Computed values

| Crystal | Functional | Most stable charge with Fermi level in mid gap [e] | Highest stable charge [e] | Lowest stable charge [e] |
|---|---|---|---|---|
| W-substitutional Hf in freestanding ML 2H-WSe₂ | dielectric-dependent range-separated hybrid r²SCAN | -1 | 1 | -2 |